Task: estimate the DFT-PBEsol result for Ti7C3N4 in #107.
Answer: near-Fermi-level density of states (DOS, window half-width ≈ 0.4 eV) 0.317 states/eV per atom

Task: estimate the rSCAN result for ZrTi2Si2Ge in Cmmm.
Answer: cell volume per atom 16.2 A^3/atom